formula & symmetry & functional & theoretical smallest direct gap [eV] \\
\hline
GeF$_{2}$ & No. 62 & hybrid DFT (HSE06) & 5.640 \\